AM05 run on IrNi3 in Pm-3m finished: density of states within about 0.2 eV of the Fermi level = 1.762 states/eV per atom
DFT-r2SCAN run on 3C-BaOsO3, at 16 GPa finished: density of states within about 0.2 eV of the Fermi level = 0.746 states/eV per atom
rev-vdW-DF2 run on ZrNiSi in Imma finished: density of states within about 0.2 eV of the Fermi level = 0.950 states/eV per atom
SCAN run on TiAu in P4/mmm (remark: doubtful: it relaxed to a cell whose proportions differ from the given one's by over 8%) finished: density of states within about 0.2 eV of the Fermi level = 1.310 states/eV per atom, mean Fermi velocity = 4.022 10⁵ m/s, Drude plasma energy (mean over directions) = 6.607 eV, Drude plasma energy (in the basal plane) = 6.909 eV, Drude plasma energy (along c) = 5.958 eV, resistivity times mean free path, ρλ (mean over directions) = 5.655 10⁻¹⁶ Ω m²
optB88-vdW run on Ni4TeS3 in Pm, +0.75% uniaxial strain along [100] finished: density of states within about 0.2 eV of the Fermi level = 0.737 states/eV per atom
DFT (LDA) run on WPt3Zn2 in P4/mmm finished: density of states within about 0.2 eV of the Fermi level = 0.413 states/eV per atom
AM05 run on Fe3Rh4Ge in P4/mmm, at 8 GPa finished: density of states within about 0.2 eV of the Fermi level = 0.933 states/eV per atom, spin polarisation near the Fermi level = -66.68 %, largest spin moment on one atom = 3.027 μB
DFT (LDA) run on Zr2CdN in Cmcm finished: density of states within about 0.2 eV of the Fermi level = 0.544 states/eV per atom
DFT (LDA) run on SrRhSn in P4/nmm (remark: doubtful: the average over energy may be far from the value at the Fermi level itself, and can even change the other way) finished: density of states within about 0.2 eV of the Fermi level = 0.861 states/eV per atom
SCAN run on TiNi6In in P4/mmm finished: density of states within about 0.2 eV of the Fermi level = 0.821 states/eV per atom
DFT-r2SCAN run on Cu2Au2Ag in C2/c finished: density of states within about 0.2 eV of the Fermi level = 0.258 states/eV per atom
r2SCAN-L run on ZnAgSb in P4/nmm finished: density of states within about 0.2 eV of the Fermi level = 0.341 states/eV per atom
r2SCAN+D3(BJ) run on ZrPtSe2Te2 in P3m1, +1.5% uniaxial deformation along [11-20] finished: density of states within about 0.2 eV of the Fermi level = 0.172 states/eV per atom, energy relative to the unstrained cell = 1.789 meV/atom, uniaxial stress, positive in tension = 1.499 GPa
DFT (LDA) run on Ga3AlN2P2 in P3m1, +1.5% uniaxial deformation along [11-20] finished: density of states within about 0.2 eV of the Fermi level = 0.085 states/eV per atom
DFT (LDA) run on TaPt5 in C2/m, -3% isotropic strain within the (001) plane finished: density of states within about 0.2 eV of the Fermi level = 0.617 states/eV per atom
M06-SX run on Hf4P in Pm-3m finished: density of states within about 0.2 eV of the Fermi level = 0.477 states/eV per atom
r2SCAN-L run on V2Fe in P-3m1 finished: density of states within about 0.2 eV of the Fermi level = 0.532 states/eV per atom
DFT-PBEsol run on VAl in P21/m, using the NbAl cell parameters finished: density of states within about 0.2 eV of the Fermi level = 0.788 states/eV per atom, mean Fermi velocity = 2.427 10⁵ m/s
SCAN+rVV10 run on Ti2AuAgAl2 in P-6m2 finished: density of states within about 0.2 eV of the Fermi level = 0.843 states/eV per atom
DFT (LDA) run on NiAl in Pmmn finished: density of states within about 0.2 eV of the Fermi level = 0.596 states/eV per atom, mean Fermi velocity = 4.755 10⁵ m/s
DFT-PBEsol run on TiCoAl2 in P4/mmm finished: density of states within about 0.2 eV of the Fermi level = 0.757 states/eV per atom, mean Fermi velocity = 3.117 10⁵ m/s, shear modulus (Hill average) = 90.49 GPa, Young's modulus (Hill average) = 225.1 GPa, elastic constant C11 = 255.3 GPa, elastic constant C12 = 79.77 GPa
HSEsol run on MgLu2N in P63/mmc (remark: doubtful: the k-mesh, or the interpolation on it, may be too coarse) finished: density of states within about 0.2 eV of the Fermi level = 0.714 states/eV per atom
DFT-HSE06 run on Ca4AuZn in P4/mmm finished: density of states within about 0.2 eV of the Fermi level = 0.687 states/eV per atom
DFT-r2SCAN run on HfAg2Au in I4/mmm, using the TiAg2Au cell parameters (remark: doubtful: it relaxed to a cell whose proportions differ from the given one's by over 8%) finished: density of states within about 0.2 eV of the Fermi level = 0.501 states/eV per atom, mean Fermi velocity = 4.694 10⁵ m/s
DFT (LDA) run on zinc diarsenide (ZnAs2) in P-3m1 finished: density of states within about 0.2 eV of the Fermi level = 0.351 states/eV per atom, mean Fermi velocity = 9.087 10⁵ m/s
PBEsol+D3(BJ) run on Hg2Ge2Bi3As in C2 finished: density of states within about 0.2 eV of the Fermi level = 0.150 states/eV per atom
DFT-r2SCAN run on AgGa3 in P4/mmm finished: density of states within about 0.2 eV of the Fermi level = 0.318 states/eV per atom, elastic constant C11 = 88.38 GPa, elastic constant C12 = 61.92 GPa, elastic constant C13 = 53.72 GPa, elastic constant C33 = 109.7 GPa, elastic constant C44 = -0.11 GPa
DFT-r2SCAN run on TiMoTe4 in P-6m2 finished: density of states within about 0.2 eV of the Fermi level = 0.234 states/eV per atom
DFT-r2SCAN run on MgScCuZn in F-43m finished: density of states within about 0.2 eV of the Fermi level = 0.503 states/eV per atom, mean Fermi velocity = 5.675 10⁵ m/s, Drude plasma energy (mean over directions) = 5.393 eV, resistivity times mean free path, ρλ (mean over directions) = 11.03 10⁻¹⁶ Ω m²
DFT-HSE06 run on TiPt3In2 in P4/mmm, using the TiRh3In2 cell parameters finished: density of states within about 0.2 eV of the Fermi level = 0.343 states/eV per atom
DFT-PBEsol run on Sc3ZnAl3Ge2 in P-62m finished: density of states within about 0.2 eV of the Fermi level = 0.504 states/eV per atom, shear modulus (Hill average) = 59.75 GPa, Young's modulus (Hill average) = 148.2 GPa, elastic constant C11 = 167.9 GPa, elastic constant C12 = 61.87 GPa, elastic constant C13 = 58.57 GPa
OFR2 run on TiNi2Pb in Fm-3m, using the TiNi2Sn cell parameters finished: density of states within about 0.2 eV of the Fermi level = 0.598 states/eV per atom, mean Fermi velocity = 3.440 10⁵ m/s, largest spin moment on one atom = 0.000 μB